Computed values

At the r2SCAN+rVV10 on r2SCAN geometries level, one impact of a neutral 25 eV Xe atom on free monolayer of h-BN (incident along the normal, aimed at a point 0.1 Å from the highest B atom, on a line that passes 0.10 Å from B at the top and 1.38 Å from N at the top, slab at 0 K, at the moment of the greatest force on the projectile) (remark: not checked against measurements; one trajectory, not a mean) shows an E_pot − E_pot(slab at rest, projectile at ∞) of 8.25 eV. According to LAK on r2SCAN geometries, an O atom (bonded to 3 In; 3.91 Å from the defect) at interstitial H (charge -1; as H on metal; nearest metals In at 1.8 Å, In at 2.2 Å, In at 2.8 Å, In at 3.0 Å and In at 3.3 Å) in amorphous In-Zn oxide (In:Zn = 5:1) (remark: such values missed their lab check; a learned potential made the glass; the structure isn't a minimum in HSE06; usually not the lowest form at this charge) has a nuclear quadrupole coupling constant C_Q of ¹⁷O of 4.49 MHz.